tetragonal Pt1 S1 [P4_2/mmc], ε_biax = -1.5% in the (001) plane by r²SCAN (remark: without LO-TO splitting) → highest phonon wavenumber at q = 0 (without LO–TO splitting) 475 1/cm
tetragonal Cr1 Ti1 V2 [P4/mmm] by PBEsol (remark: without LO-TO splitting) → highest phonon wavenumber at q = 0 (without LO–TO splitting) 293 1/cm